formula & space group & case & theory & remark & result \\
\hline
amorphous phase of In-Ga-Zn-O with 5:1:6 cation stoichiometry & - & Zn atom (bonded to 4 O; 3.15 Å from the defect) at an O vacancy with one H 2.0 Å away (charge -1; as H on metal; the missing O was bonded to 1 In, 1 Ga and 1 Zn; the metals nearest to the vacant site are Zn at 1.6 Å, Ga at 1.7 Å, In at 2.3 Å, Zn at 3.4 Å and In at 3.4 Å) & r²SCAN & not checked against measurements; a learned potential made the glass; it may ionize in a larger cell; metals trap two of the electrons, and in HSE06 such forms are almost never as stable as charge +1; without the cell's charged background, about 0.2 eV higher per unit of positive charge; with the core hole its sign may differ & initial-state Zn 1s core-level binding energy shift relative to the Zn average in the defect-free film 0.01 eV; initial-state Zn 1s core-level shift (CLS) from the same atom's binding energy in the pristine structure -0.11 eV \\
wurtzite GaN co-doped with Zn (12.5% of cation sites) and Ge (12.5% of cation sites) & - & stress-free, one quasi-random Ga36Zn6Ge6N48 cell & r²SCAN+rVV10 & - & effective CN of Ga 3.9; d$_{mean}$(Ga), bond length 1.940 Å; effective CN of Ge 3.9; d$_{mean}$(Ge), bond length 1.879 Å; effective CN of Zn 4.0; d$_{mean}$(Zn), bond length 2.011 Å \\
MoCp2Cl2 adsorbed on Mo(110) precovered with 11.4 H per nm² & - & 1.75 nm² cell & rev-vdW-DF2 & an adsorbed state may be short-lived & sum of net atomic Bader charges over the adsorbate -0.40 e; ΔWF on adsorption -1.44 eV; largest harmonic frequency of the adsorbed species 3166 1/cm \\
H atom transfer from adsorbed C$_2$H$_6$ to the Al-terminated Ni$_2$Al$_3$(10$\bar{1}$1) surface, leaving C$_2$H$_5$* & - & - & harmonic transition-state theory on RPBE//rev-vdW-DF2 & - & log10 of the forward rate constant in s⁻¹ at 200 °C -0.6; log10 of the forward rate constant in s⁻¹ at 300 °C 1.4; log10 of the forward rate constant in s⁻¹ at 400 °C 2.8; log10 of the reverse rate constant in s⁻¹ at 300 °C, per site at unit coverages 0.0; log10 of the reactive sticking probability at 300 °C -13.2 \\
the reaction Ir(hfac)(CO)2(g) + (CH3)2NNH2(g) → Ir(s) + 2 CF3CHO(g) + CH3NCH2(g) + HCN(g) + 2 CO(g) + 1/2 H2(g) & - & hfac: hexafluoroacetylacetonate & r²SCAN+rVV10//rev-vdW-DF2 & this method missed its lab check, putting depositions too far uphill & electronic energy change of the reaction, ΔE 4.29 eV; ΔG$_{rxn}$ (200 °C, each gas at 1 bar) 0.20 eV; ΔG$_{rxn}$ (300 °C, each gas at 1 bar) -0.54 eV; ΔG$_{rxn}$ (400 °C, each gas at 1 bar) -1.28 eV \\
Ga-site vacancy close to the HfO$_2$/GaN(0001) interface & - & 6.1 Å into the GaN from interface 1, the Ga face, (0001), of GaN against HfO2, at a site bonded to 4 N & r²SCAN & one site in one model; not converged with the cell's size; an unsure charge correction; the same calculation in HSE06 missed its lab check & spacing of the (q/q−1) and (q+1/q) charge transition levels, U_eff = ε(q/q−1) − ε(q+1/q), at q = -1 0.20 eV; spacing of the (q/q−1) and (q+1/q) charge transition levels, U_eff = ε(q/q−1) − ε(q+1/q), at q = -2 0.04 eV \\
Si(100)-(2×1):H with one H bonded to each Si of every dimer & - & band of the C-H stretch of CH2 bonded to C and N (the 3rd highest in wavenumber of 4 such; one mode per cell) at the reacting site after the step Si-H* + Hf(NEt2)4 → Si-Hf(NEt2)3* + HNEt2, 1.2 nm² cell & rev-vdW-DF2 & the product may have lower forms & harmonic wavenumber 2792 1/cm \\
V2AlC & P63/mmc & Be migration by the vacancy mechanism, on Al's site, paired with a vacancy of Al & optB86b-vdW on r²SCAN geometries & the same calculation in r2SCAN missed its lab check; diffusion in real samples may be far faster & diffusion activation energy at the equilibrium vacancy concentration, bulk Al reference 3.73 eV \\
corundum (Al$_2$O$_3$) & - & Pt dopant on an Al site, net spin 1 μB at charge 0 and 2 μB at charge -1 & DD-r²SCAN & from an extrapolated curve; such barriers missed their lab check, and real ones can be far lower & height of the crossing point above the initial-state minimum in the configuration coordinate diagram, hole capture at q = -1 2.46 eV \\
amorphous In-Ga oxide (In:Ga = 1:2) & - & Ga atom (neighbours O at 1.92, 1.94, 2.00 and 2.01 Å; H at 1.56 Å; nearest metal Ga at 2.89 Å; 1.56 Å from the defect) at interstitial H (charge -1; as H on metal; nearest metals Ga at 1.6 Å, In at 2.5 Å, Ga at 2.7 Å, Ga at 2.8 Å and In at 3.5 Å) & HSE06 ΔSCF on r²SCAN geometries & not checked against measurements; a learned potential made the glass; usually not the lowest form at this charge; includes a lasting rearrangement of the glass; without the cell's charged background, about 0.2 eV higher per unit of positive charge & Ga 2p chemical shift in binding energy, referenced to the average of all Ga sites in the defect-free film -0.50 eV \\
interstitial H near the interface of HfSiO4 on Si(001) & - & 0.1 Å into the Si from interface 1, the upper (001) face of Si against HfSiO4, bonded to 1 O at charge +1, bonded to 1 Si at charge -1 & HSE & one site in one model; shallow levels aren't counted; includes a wider rearrangement of the stack; its depth differs with its charge & stable defect charge at E$_F$ − E$_V$ = 0, with E$_V$ that of Si 1 e; stable defect charge at the n-type limit of the Si gap (E$_F$ = E$_{CBM}$) -1 e \\
HfZrO4 & Pc & Ga on Hf's site next to a vacancy of O, on the O site with 2 Hf + 1 Zr neighbours at a mean 2.11 Å, net spin 0 μB at charge +1 and 1 μB at charge 0, in a metastable form at charge +1 & HISS & one charge is never the lowest (negative U); this method missed its lab check & (+1/0) CTL above the VBM 4.81 eV; (+1/0) CTL below the CBM 1.69 eV \\
β-Si3N4(0001) with 6.0 F and 6.0 NH per nm² & - & etch step (*N)2SiF2 + H2O(g) → (*N)SiF2(OH) + *NH (H2O breaking the Si-N back bond; once the site has reacted with 1 HF; the site also has a dative bond to *NH2), 1.50 nm² cell & HSE06-D3(BJ)//r²SCAN+rVV10 with a ωB97M-V cluster correction & r2SCAN+rVV10 missed its lab check on barriers; a higher saddle may lie on the way; a lower path may exist & activation barrier relative to the adsorbed reactants 1.23 eV; relative TS energy (separated reactants = 0) 0.85 eV \\
isolated Co adatom on Cu(111) with 25% Sb in the top layer & - & - & transition-state theory on PBEsol with r²SCAN+rVV10's prefactor & not checked against measurements; the added element's arrangement is assumed; the prefactor is assumed, and may be tenfold off & exchange rate per path with a surface atom at 25 °C 26 s⁻¹; exchange rate per path with a surface atom at 100 °C 4100 s⁻¹; exchange rate per path with a surface atom at 250 °C 1.3e+06 s⁻¹; exchange rate per path with a surface atom at 400 °C 3.2e+07 s⁻¹ \\
o-ZrO$_2$ (Pca2_1) anion-codoped with N (1.56% of the anion sites) and Cl (1.56% of the anion sites) & - & stress-free, Zr32O62NCl cell, uniform polarization reversal with oxygen crossing the cation planes, through Pbcm & GGA-PBEsol & not checked against measurements & ferroelectric switching energy barrier 122.5 meV per formula unit; ΔE between final and initial polarization states, E$_{final}$ − E$_{initial}$, with dopants kept on their original sites 4.2 meV per formula unit; P$_s$ = ΔP/2 along the c axis 64.1 μC/cm2 \\
F at the coincidence interface of Ru(0001) with Si-terminated 3C-SiC(111) & - & one solute atom per 0.76 nm², matched at 4:3 surface cells, rotated by 30°, SiC strained by 1.4% and 1.4% & GGA-PBEsol & the same calculation in r2SCAN missed its lab check; an idealized interface, with no sites tried inside the SiC & Rice-Wang ΔW$_{sep}$ per solute, solute retained on the cleaved Ru surface (< 0 embrittling) -2.44 eV \\
O-modified Ru(0001) (7.9 O nm⁻² added to the bare surface) & - & recoil ejection of Ru from the surface, kick along the outward normal to the Ru atom, which has 9 Ru-Ru and 2 Ru-O bonds to the surface and lies 1.16 Å below the highest atom, 0.76 nm² cell at 0 K, one trajectory after a recoil of 11.2 eV & r²SCAN molecular dynamics & - & perpendicular kinetic energy E$_⊥$ of Ru at 13.16 fs 8.83 eV; perpendicular kinetic energy E$_⊥$ of Ru at 24.64 fs 7.11 eV; perpendicular kinetic energy E$_⊥$ of Ru at 39.64 fs 6.20 eV; perpendicular kinetic energy E$_⊥$ of Ru at 53.09 fs 5.24 eV; perpendicular kinetic energy E$_⊥$ of Ru at 70.82 fs 3.90 eV; perpendicular kinetic energy E$_⊥$ of Ru at 91.82 fs 2.47 eV \\
GaN & - & As dopant on a N site next to a Be dopant on a Ga site, in its lowest form at each charge & HSE & not checked against measurements & (+1/0) CTL above the VBM 0.76 eV; pressure coefficient of the (+1/0) transition level relative to the valence band maximum -3 meV/GPa; pressure coefficient of the energy separation from the (+1/0) level up to the CBM 41 meV/GPa \\
MgO & - & C in an interstitial position, charge +4, no free-carrier scattering, 1e20 defects/cm³ & r²SCAN + T-matrix and Boltzmann transport & this method missed its lab check on dopants that give free carriers; the defect's scattering is probably a little low & lattice thermal conductivity at 300 K with a boundary scattering length of 20 nm 13.2 W/(m·K); lattice thermal conductivity at 300 K with a boundary scattering length of 100 nm 19.1 W/(m·K); lattice thermal conductivity at 300 K with a boundary scattering length of 1000 nm 25.5 W/(m·K) \\
gaseous InCl(OtBu) & - & name: (tert-butoxo)chloroindium & binary-encounter-Bethe (BEB) theory on G0W0 levels//ωB97X-D3(BJ) & this method missed its lab check & maximum total EI cross section 21.2 Å² \\
gas-phase dissociative electron attachment e⁻ + InBr3(OMe2) → InBr3⁻ + Me2O & - & - & CCSD(T)//ωB97X-D3(BJ) & not checked against measurements & thermodynamic energy threshold E$_{thr}$ at 0 K -1.41 eV \\
amorphous Ga-Zn oxide (Ga:Zn = 1:5) & - & Zn atom (bonded to 4 O; 3.84 Å from the defect) at an O vacancy holding one H (charge -1; as H on metal; the missing O was bonded to 2 Ga and 1 Zn; nearest metals Ga at 1.6 Å, Zn at 2.0 Å, Ga at 2.9 Å, Zn at 3.0 Å and Zn at 3.3 Å) & r²SCAN & not checked against measurements; a learned potential made the glass; metals trap two of the electrons, and in HSE06 such forms are almost never as stable as charge +1; without the cell's charged background, about 0.2 eV higher per unit of positive charge; with the core hole its sign may differ & initial-state Zn 1s core-level binding energy shift relative to the Zn average in the defect-free film 0.13 eV; initial-state Zn 1s core-level shift (CLS) from the same atom's binding energy in the pristine structure -0.10 eV \\
amorphous oxide of Ga and Zn in the atomic ratio 5:1 & - & O atom (bonded to 3 Ga; 2.49 Å from the defect) at an O vacancy with one H 4.0 Å away (charge +1; as H on metal; the missing O was bonded to 3 Ga; the metals nearest to the vacant site are Ga at 1.7 Å, Ga at 2.1 Å, Ga at 2.4 Å, Ga at 3.0 Å and Ga at 3.4 Å) & HSE06 on r²SCAN geometries & such values missed their lab check; a learned potential made the glass; includes a lasting rearrangement of the glass & ¹⁷O QCC (C_Q) 3.75 MHz \\
cubic BAs & - & C dopant on an As site next to a C dopant on an As site, charge 0 & r²SCAN & such values missed their lab check; one k-point can split like atoms by about 0.3 eV & average change in arsenic 3d binding energy from its perfect-crystal value for 2 atoms 2.7 Å from the defect center (initial-state approximation) -0.23 eV; average change in arsenic 3d binding energy from its perfect-crystal value for 2 atoms 4.3 Å from the defect center (initial-state approximation) 0.04 eV; average change in arsenic 3d binding energy from its perfect-crystal value for 2 atoms 4.5 Å from the defect center (initial-state approximation) -0.22 eV; initial-state shift in As 3d core-electron binding energy (ΔCEBE) from its perfect-crystal value, for a single atom 4.9 Å from the defect center 0.04 eV \\
rutile SnO$_2$ & - & Mg dopant on a Sn site, net spin 1 μB at charge -1 and 0 μB at charge -2 & DD-r²SCAN + one-dimensional multiphonon theory with HSE06 coupling & the carrier changes its orbital on the way; from an extrapolated curve; near or past the s-wave limit, so it only shows fast capture; such values missed their lab check badly, and real capture can be far faster & direct non-radiative multiphonon capture cross-section for holes at 300 K, defect initially in charge state -2 3.6e-13 cm² \\
monoclinic ZrO2 & P21/c & Tc on Zr's site, charge -3, spin 1, about C1 symmetry, nucleus: Zr with 7 O at 2.13 to 2.30 Å and 1 Tc at 2.71 Å, 2.71 Å from the atom with the most spin & DD-PBE0 on HSE06 geometries & hardly checked against measurements for such a metal; this charge is never the stable one; the ground state is unsure; the isotropic part is numerically unsure by about 3 MHz; the isotropic part lacks core polarization & isotropic hyperfine parameter a for zirconium-91 -2.77 MHz \\
4H-SiC(0001), with one H on each top Si atom & - & reaction Si-H* + ZnEt2 → Si-ZnEt* + C2H6 (ligand exchange on a hydrogen-ended surface), 0.98 nm² cell & r²SCAN+rVV10 & not checked against measurements; on the hexagonally stacked one of this polytype's two terraces & E$_{ads}$ before reaction (negative = bound) -0.39 eV; E(separated products) − E(separated reactants) -0.84 eV; energy change on going from infinitely separated reactants to surface-bound products, before any desorb -1.05 eV; energy of desorption of the volatile reaction product 0.21 eV \\
Hf$_{0.5}$Zr$_{0.5}$O$_2$/SiO$_2$ gate stack on Si(001) & - & Hf atom (bonded to 1 H at 2.00 Å and 6 O at 2.06 to 2.28 Å; bonded to the added H; 4.8 Å into the amorphous Hf0.5Zr0.5O2 from the SiO2/Hf0.5Zr0.5O2 interface nearest the channel's upper face) at interstitial H (charge -1; 4.4 Å into the amorphous Hf0.5Zr0.5O2 from the SiO2/Hf0.5Zr0.5O2 interface nearest the channel's lower face) in a stack & PBEsol ΔSCF on HSE06 geometries & atoms' shifts narrowly missed their lab check; one small model of the interface; includes a wider rearrangement of the stack; without the defect, a final state kept from drawing electrons into an empty level; a final state kept from drawing electrons into an empty level; the frozen core made Hf's shifts 21% too large in test molecules & final-state component of the Hf 4f CLS vs. the same atom in the defect-free cell -0.05 eV \\
SiO2 on Si(110) & - & Si atom (bonded to 1 H at 1.59 Å and 3 Si at 2.32 to 2.34 Å; bonded to the added H; 6.4 Å into the Si from the interface) at interstitial H (charge +1; 7.8 Å into the Si from the interface) in a stack & HSE & one small model of the interface & ground-state IAO charge of Si 0.22 e \\
AlNb$_3$ & #223 & isolated 1.24 nm thick (100) slab, 9 atomic layers, both faces Al/Nb-terminated & PBEsol on rescaled r²SCAN geometries & functionals differ widely on its moments & electronic density of states at the Fermi energy, N(E$_F$) 1.31 states/(eV atom) \\
wurtzite GaN co-doped with Sr (16.7% of cation sites) and Sn (16.7% of cation sites) & - & stress-free, one quasi-random Ga32Sr8Sn8N48 cell, single domain & DFT-LDA & the same calculation in r2SCAN+rVV10 missed its lab check; the gap is narrow, which makes responses unsure; linear only in small strains & piezo coefficient d31 -3.0 pm/V; piezo coefficient d15 -5.9 pm/V \\
TaN & #189 & Br hopping between interstitial positions, at rest Br takes a site of N and pushes that atom out, at the highest saddle for diffusion along [001], Br next to 5 Ta and 6 N, host N displaced off the lattice sites & r²SCAN & - & smallest ħω of the three localized Br modes in a rigid host lattice 33 meV; intermediate ħω of the three localized Br modes in a rigid host lattice 36 meV; highest vibrational mode energy ħω of Br (host atoms fixed) 40 meV \\